1. CaAgSi (Imm2): DFT-r2SCAN density 4.75 g/cm³, cohesive energy 3.65 eV/atom, states at Fermi level 0.258 per eV per atom
2. NiAs-type titanium monoarsenide (P6_3/mmc): DFT-r2SCAN magnetic moment 0.00 μB/atom